{"formula": "rhodium", "sg": "Fm-3m", "case": "decohesion at a (111) layer of molybdenum atoms substituting for rhodium, 4.0 Mo per nm² or 1 per 4 primitive cells of the plane, neutral cell, cut between atomic planes 2.19 Å apart", "xc": "PBEsol on rescaled r2SCAN geometries", "remark": "the same calculation in r2SCAN missed its lab check; may be of another magnetic state", "change in relaxed work of separation per Mo atom (bulk-to-surface segregation energy, negative if embrittling) [eV]": 0.41, "relative change in relaxed cleavage energy compared with the pristine crystal [%]": 5.4}